Computed values

According to HSE06 on r²SCAN geometries, an O atom (bonded to 4 In; 2.63 Å from the defect) at an O vacancy holding two H (charge +2; as one H on metal and a hydroxyl; the missing O was bonded to 2 In and 1 Ga; nearest metals Ga at 1.7 Å, In at 2.3 Å, In at 2.9 Å, In at 3.3 Å and Zn at 3.4 Å) in amorphous multicomponent oxide with In, Ga and Zn cations in a mole ratio of 3:1:1 (remark: such values missed their lab check; a learned potential made the glass; includes a lasting rearrangement of the glass; the sign means little, as η is near 1) has a ¹⁷O quadrupolar coupling constant C_Q of 2.06 MHz.